## A-type Nd2O3
r²SCAN+rVV10 results
shear modulus: 51 GPa
Young's modulus: 136 GPa

## tetragonal Cd1 Se4 Sn1 Tl2 [I-42m, tetragonal]
r²SCAN+rVV10 results
shear modulus: 15 GPa
Young's modulus: 39 GPa

## cubic Laves phase PrNi2
DFT (PBE) results
shear modulus: 35.6 GPa
Young's modulus: 96 GPa

## defect chalcopyrite ZnAl2Te4
r2SCAN meta-GGA results
shear modulus: 22 GPa
Young's modulus: 54 GPa

## orthorhombic K1 La1 O7 Ta2 [Amm2, orthorhombic]
r2SCAN meta-GGA results
shear modulus: 41 GPa
Young's modulus: 105 GPa

## hexagonal Ca1 Tc2 [P6_3/mmc, hexagonal]
r2SCAN meta-GGA results
shear modulus: 22 GPa
Young's modulus: 64 GPa

## HfSnS3 [Pnma]
r2SCAN meta-GGA results
shear modulus: 17 GPa
Young's modulus: 40 GPa

## hexagonal B2 Co3 Ta1 [P6/mmm, hexagonal]
DFT (PBE) results
shear modulus: 167 GPa
Young's modulus: 419 GPa